Mn2CoSn (F-43m, No. 216)
functional: r²SCAN
average DOS within approximately ±0.2 eV of the Fermi level: 0.226 states/eV per atom
mean Fermi speed: 7.627 10⁵ m/s
spin polarization near the Fermi level: 45.43 %
max. atomic spin moment ms: 3.922 μB